First-principles data

barium hexafluorophosphate [P-4m2, No. 115]; r²SCAN+rVV10; layer thickness between outermost nuclei 7.23 Å; layer strain when freed -5.4 %; layer spacing in the crystal 6.43 Å; shortest contact between layers 2.80 Å